DFT results

Q: What does ωB97M-V without VV10//ωB97X-D3(BJ) give for gaseous ZnCl(hmds) (name: (bis(trimethylsilyl)amido)chlorozinc)?
A: The μ is 2.19 D.

Q: What does ωB97M-V/SMD//B3LYP-D4 give for the third intermediate in the aqueous cleavage of the Si-N bond of SiF3-NH2 (a cluster model of silicon nitride) by water (3 further explicit waters, in pure water, associative path; at this point: adduct)?
A: The Wiberg bond index of the Si–N bond to the leaving group is 0.44, the central Si atomic charge (IAO) is 2.02 e, the net atomic charge of the leaving N from IAO population analysis is -0.78 e and the Wiberg bond order of the new Si–O bond is 0.75.

Task: estimate the DFT (r2SCAN) result for Lu₃BC₃ in Cmcm (axes labelled in order of increasing length, a to c).
Answer: a-axis length 4.957 Å, lattice constant b 4.981 Å and c 15.669 Å

Task: estimate the RPBE//rev-vdW-DF2 result for CH₂CO on Rh(111) (remark: the same calculation in rev-vdW-DF2 missed its lab check on binding energies).
Answer: harmonic Gibbs free energy of adsorption at 10 Pa and 200 °C 0.54 eV, harmonic Gibbs free energy of adsorption at 10 Pa and 300 °C 0.81 eV and harmonic Gibbs free energy of adsorption at 10 Pa and 400 °C 1.08 eV

Task: estimate the HSE06-D3(BJ)//r²SCAN+rVV10 result for the reaction [C5H7O2]* + Mo(C6H6)2 → [C5H7O2]Mo(C6H6)* + C6H6 at a full inhibitor layer of acetylacetone (enol) (bound by Hacac + OH* → C5H7O2* + H2O; 3.6 per nm²) on a-Al₂O₃ slab with 7.2 surface OH per nm² (cell footprint 1.11 nm²) (remark: not checked against measurements; a structure isn't fully relaxed; from a constrained structure, not a true saddle; one patch of a glass that a learned potential made; the slab has a lower form; the top may be a constrained point on the way into the layer; the true top may be higher).
Answer: transition-state energy referenced to the reactants at infinite separation 1.50 eV

Task: estimate the DFT (r2SCAN) result for Cuᵢ diffusion in m-ZrO₂ (path: the lowest for long-range travel, charge +2) (remark: a rival form or path lies close; not checked against measurements).
Answer: migration volume ΔV_m = ∂E_m/∂P 5.4 Å³

Task: estimate the r²SCAN+rVV10 result for a single Cu adatom on 1 ML pseudomorphic Cu/Mo(110) (remark: this method missed its lab check on metal adatoms; it's partly embedded in the top layer; the added element's arrangement is assumed).
Answer: atomic adsorption energy with respect to the isolated atom (negative means binding) -3.546 eV

Q: What does r²SCAN+rVV10 on r²SCAN geometries give for (210) cleavage of NaCl in Fm-3m (separated between two adjacent mixed Na–Cl layers, originally 1.25 Å apart) (remark: not checked against measurements)?
A: The relaxed W_sep (1×1 cell, total for the two surfaces) is 0.809 J m⁻², the unrelaxed work of separation (both surfaces combined) is 0.873 J m⁻² and the maximum traction under rigid separation (estimated at the r2SCAN peak-traction opening) is 4.74 GPa.

Q: What does RPBE//rev-vdW-DF2 give for Zr₂Zn in I4/mmm (remark: not checked against measurements; has imaginary modes)?
A: The formation free energy at 200 °C including harmonic vibrational contributions is -0.170 eV per atom, the formation free energy at 300 °C including harmonic vibrational contributions is -0.170 eV per atom and the formation free energy at 400 °C including harmonic vibrational contributions is -0.169 eV per atom.

Task: estimate the transition-state theory on rev-vdW-DF2//r²SCAN+rVV10 result for the reaction C6H13S* + H2 → HexSH + H* at a full inhibitor layer of hexanethiol (bound by HexSH → C6H13S* + ½ H2; 5.7 per nm²) on bare Ru(0001) (1.57 nm² cell, gas at 10 Pa) (remark: r2SCAN+rVV10 missed its lab check on layers' densities and losses).
Answer: E_A (Arrhenius) for volatile product desorption at 250 °C 1.07 eV and log10(k_des/s⁻¹) of the gaseous product at 250 °C 9.1

Q: What does HSE06 (relaxed in HSE06) give for amorphous indium zinc oxide (1:1 In:Zn) with one O replaced by N (n-type limit (E_F at the CBM), chemical potentials set by ½N₂ and ½O₂, original first shell of the O site: Zn at 1.95 Å, In at 2.05 and 2.11 Å) (remark: a learned potential made the glass; not checked against measurements, and a related check on crystals missed; one site in one model)?
A: The charged-state formation energy (q = +1) is 4.59 eV, the charged-state formation energy (q = 0) is 4.52 eV and the charged-state formation energy (q = -1) is 4.03 eV.

Task: estimate the RPBE//rev-vdW-DF2 result for the formation of MoOBr₂* and H₂O* from MoO(OH)Br₂* and H* on Si-terminated MoSi₂(10-11) (hexagonal phase) (remark: only an estimate, as no saddle converged).
Answer: E_TS − E_IS, with the reactants adsorbed separately as the initial state 1.21 eV

Task: estimate the B2GP-PLYP-D3(BJ)//ωB97X-D3(BJ) result for the gas-phase dissociative electron attachment e⁻ + Fe(CO)3(SMe2) → Fe(CO)2(SMe2)⁻ + CO (remark: not checked against measurements; a ground state's spin is unsure; spin-contaminated).
Answer: minimum energy thermochemically required for the reaction at 0 K 1.31 eV

Q: What does r²SCAN+rVV10 give for the band of the Si-H stretch of SiH bonded to three Si (2 modes per cell) at the reacting site before the step Si-H* + HfCp(NMe2)3 → Si-Hf(C5H5)(NMe2)2* + HNMe2 on H-saturated Si(100)-2×1 (two H per dimer, one on each Si) (cell covering 1.2 square nanometres)?
A: The average bond length for the stretching mode is 1.493 Å and the longitudinal Cartesian force constant between the bonded atoms is 16.1 eV/Å².

Q: What does transition-state theory on optB88-vdW//r²SCAN+rVV10 give for the reaction [C2H3N3]* + Mo(CO)6 → [C2H3N3]Mo(CO)5* + CO at a full inhibitor layer of 1,2,4-triazole (bound by triazole → C2H3N3*; 2.7 per nm²) on clean (110) surface of tungsten (supercell area 1.48 nm², p_gas = 10 Pa) (remark: not checked against measurements; with estimated vibrations)?
A: The E_A (Arrhenius) for volatile product desorption at 250 °C is 1.62 eV, the log10(k_des/s⁻¹) of the gaseous product at 250 °C is 2.4 and the log10 of the reactive uptake coefficient at 250 °C is -0.3.

Q: What does DFT (r2SCAN) give for a Ga atom (bonded to 4 O at 1.82 to 1.89 Å) in low-density a-InGaZnO₄ (ρ = 4.75 g/cm³) (melt-quench model no. 7, without defects) (remark: such values missed their lab check; a learned potential made the glass; the sign means little, as η is near 1)?
A: The ⁷¹Ga quadrupole coupling C_Q (eQV_zz/h) is 13.0 MHz and the quadrupolar asymmetry is 0.92.

Q: What does RPBE//r²SCAN+rVV10 give for the reaction O(surface) + F2(g) → 2 F(surface) + 1/2 O2(g) on reconstructed clean β-Ga₂O₃(010) surface after replacement of 0.7 O atoms per nm² with 2 F each (simulation cell with a 1.37 nm² cross-section parallel to the surface) (remark: not checked against measurements; a rebuilt layer, which a real surface needn't reach)?
A: The mean energy change of the reaction on going from zero to this coverage is -4.66 eV.

Task: estimate the r²SCAN+rVV10 result for the etch step (*O)2SiF2 + HCl(g) → (*O)SiClF2 + *OH (HCl breaking the Si-O back bond) on amorphous SiO₂ surface bearing 4.1 OH per square nanometre (one Si at the site coordinated before the step to F at 1.58 and 1.58 Å and O at 1.59 and 1.61 Å, 1.45 nm² simulation cell) (remark: one patch of a glass that a learned potential made; one site of one small amorphous model; the reference surface relaxed to a lower form; the surface is metastable, as it has a lower form).
Answer: new Si–Cl bond length in the product 2.02 Å and new O–H bond length in the product 0.96 Å

Task: estimate the rev-vdW-DF2 result for a 6-atom Ir cluster on bare β-Si₃N₄(0001) (lowest-lying isomer found, unreacted with the support) (remark: the same calculation in r2SCAN+rVV10 missed its lab check; the surface is metastable, as it has a lower form).
Answer: energy gain per atom on clustering of isolated adatoms (positive if clustering is favourable) 0.25 eV, detachment energy of one atom to an isolated adatom 0.47 eV, per-atom energy with the bulk metal as zero 1.24 eV, cluster binding energy per atom with respect to atoms in vacuum (> 0 if bound) 6.46 eV, E_4 + E_2 − E_N (adsorbed clusters, N the total number of atoms) -0.31 eV and E_3 + E_3 − E_N (adsorbed clusters, N the total number of atoms) -1.13 eV

Task: estimate the transition-state theory on optB88-vdW//r²SCAN+rVV10 result for (cyclopentadienyl)tris(dimethylamido)hafnium adsorbed on a full inhibitor layer of hexafluoroacetylacetone (enol) (bound by Hhfac → C5HO2F6* + ½ H2; 2.7 per nm²) on clean (111) surface of copper (supercell area 1.48 nm², p_gas = 10 Pa) (remark: not checked against measurements; with estimated vibrations).
Answer: log10(θ) at adsorption-desorption equilibrium for the intact molecule, 250 °C, reactions ignored -7.9

Q: What does B3LYP-D4/C-PCM give for intermediate 1 in the scission of the Si-Sn bond of SiGeSn (cluster model SiH₃-SnH₃) by the OH⁻ anion in an aqueous medium (3 further explicit waters, etchant at 1 mol/L, associative path; at this point: adduct)?
A: The Si(central)–Sn(leaving) bond length is 2.619 Å, the new-bond length d(Si–O) is 1.898 Å and the angle between the newly bound group and the leaving group at the reaction center is 86 deg.

Task: estimate the LAK on r²SCAN geometries result for an In atom (bonded to 5 O at 2.10 to 2.24 Å) in amorphous phase of In-Ga-Zn-O with 3:2:1 cation stoichiometry (melt-quench model no. 2, without defects) (remark: such values missed their lab check, which had only other elements; a learned potential made the glass).
Answer: quadrupole coupling constant C_Q of ¹¹⁵In 227 MHz

Q: What does harmonic transition-state theory on optB88-vdW//rev-vdW-DF2 give for the reaction IrO(CH2CHCH2)* → Ir(CH2CHCH2)* + O* on Ir(211) (remark: the same calculation in rev-vdW-DF2 missed its lab check on barriers; the barrier may be too low, as DFT didn't follow the whole path)?
A: The log10 of the forward rate constant in s⁻¹ at 200 °C is 9.3, the log10 of the forward rate constant in s⁻¹ at 300 °C is 10.1, the log10 of the forward rate constant in s⁻¹ at 400 °C is 10.6 and the log10 of the reverse rate constant in s⁻¹ at 300 °C, per site at unit coverages is 3.6.

Q: What does a collision-limit estimate on r²SCAN-D4//PBE0-D3(BJ) with Lindemann falloff give for the gas-phase reaction CH3CH2CH2CH2CH3 → CH3CH2CH2 + C2H5 (remark: not checked against measurements)?
A: The log10 of an upper bound on the rate constant in s⁻¹ at 300 °C, in 100 Pa of N₂ is -8.8.